When C10H14CoN8O2 in C2/m is calculated with r2SCAN+rVV10, the distance to the next valence band of its spin is 0.11 eV. When CrGeSbO₆ in P4₂nm is calculated with r2SCAN+U, the distance to the next valence band of its spin is 0.00 eV. We ran r2SCAN+U on FeSr₂SbO₆ in Fm-3m and found that its distance to the next valence band of its spin is 0.21 eV. We ran r2SCAN+U+rVV10 on KMn2PdBr8 in P-1 and found that its distance to the next valence band of its spin is 0.07 eV. When Cm(CN₂)F in Cmcm is calculated with r²SCAN, the distance to the next valence band of its spin is 0.30 eV. We ran r²SCAN on Al₂CuSi₂O₇F₂ in Pnma and found that its distance to the next valence band of its spin is 0.00 eV. When CaCu3(P2O7)2 in P21/c is calculated with r²SCAN, the distance to the next valence band of its spin is 0.01 eV. When HgRbCsF₆ in P3m1 is calculated with r²SCAN, the distance to the next valence band of its spin is 0.03 eV. When ReTl₂Cl₂F₄ in C2/m is calculated with r2SCAN+rVV10, the distance to the next valence band of its spin is 0.23 eV. We ran r2SCAN+rVV10 on GdFrPo₂ in R-3m and found that its distance to the next valence band of its spin is 0.00 eV. We ran r²SCAN on IrSr₃LiO₆ in C2/c and found that its distance to the next valence band of its spin is 0.00 eV. We ran r2SCAN+rVV10 on K2MnSe2 in Ibam and found that its distance to the next valence band of its spin is 0.01 eV.